At the PBEsol ΔSCF on r2SCAN+rVV10 geometries level, a Hf atom (in C8H25HfN4; bonded to 4 N, and to O of the surface) of reacted Hf(NMe2)4 (turned into C8H25HfN4 (with H from the slab, on O)) on Si0.5Ge0.5(100), with OH on each dimer's Si and H on its Ge, on alternate sides of the row (coverage 0.82 per nm²) (remark: not checked against measurements; one random arrangement of the alloy; other products may be lower; less sure for a transition metal in a compound) shows a core-level Hf 4f7/2 binding-energy shift (relative to Hf bonded to 4 N in gaseous Hf(NMe2)4) of -0.46 eV. At the HSE06 ΔSCF on r2SCAN+rVV10 geometries level, a surface Hf atom (bonded to 6 O, and to Cl of the adsorbate; 1.2 Å below the adsorbate-free surface's top heavy atom) beside intact adsorbed BCl3 on clean m-HfO2(001) (coverage = 0.95/nm2) (remark: its lab check passed, but had no case like this; the surface is metastable, as it has a lower form; at best metastable, as a reacted form is lower; a bond of the surface opens; less sure for a transition metal in a compound) shows a core-level Hf 4f7/2 binding-energy shift (relative to the substrate's own line) of 0.30 eV. According to HSE06 ΔSCF on r2SCAN+rVV10 geometries, a Hf atom (in C4H12HfN2; bonded to 2 N, and to 3 O of the surface) of the adsorbed product of the step O-H* + O-Hf(NMe2)3* → (O)2Hf(NMe2)2* + HNMe2 (earlier: Hf(NMe2)4 binds at O-H and loses NMe2 as HNMe2) on amorphous Ta2O5 with a surface OH density of 4.7 nm⁻² (coverage = 0.79/nm2) (remark: not checked against measurements; one small patch, and a learned potential made the glass; the surface is metastable, as it has a lower form; the product may have lower forms; less sure for a transition metal in a compound) has a core-level Hf 4f7/2 binding-energy shift (relative to Hf bonded to 4 N in gaseous Hf(NMe2)4) of 0.33 eV. At the HSE06 ΔSCF on r2SCAN+rVV10 geometries level, a Hf atom (bonded to 3 N and 5 C, and to F of the surface) of intact adsorbed HfCp(NMe2)3 on Si(100)-(2×1):F with F–Si–Si–F dimers (coverage = 0.85/nm2) (remark: not checked against measurements; partly dissociated, with a bond stretched by over 18%; at best metastable, as a reacted form is lower; less sure for a transition metal in a compound) shows a core-level Hf 4f7/2 binding-energy shift (relative to Hf bonded to 3 N and 5 C in gaseous HfCp(NMe2)3) of 1.51 eV. At the PBEsol ΔSCF on r2SCAN+rVV10 geometries level, a Hf atom (bonded to 4 N, and to C of the surface) of intact adsorbed Hf(NMe2)4 on clean 4H-SiC(11-20) surface (coverage = 0.93/nm2) (remark: not checked against measurements; partly dissociated, with a bond stretched by over 18%; less sure, as electrons probably drifted into a level that the hole pulls down; less sure for a transition metal in a compound) shows a core-level Hf 4f7/2 binding-energy shift (relative to Hf bonded to 4 N in gaseous Hf(NMe2)4) of 2.03 eV. At the HSE06 ΔSCF on r2SCAN+rVV10 geometries level, a Hf atom (bonded to 4 Cl, and to O of the surface) of intact adsorbed HfCl4 on α-quartz SiO2(10-10) with 7.6 vicinal silanols per nm² (coverage 0.76 per nm²) (remark: not checked against measurements; less sure for a transition metal in a compound) shows a core-level Hf 4f7/2 binding-energy shift (relative to Hf bonded to 4 Cl in gaseous HfCl4) of -0.96 eV.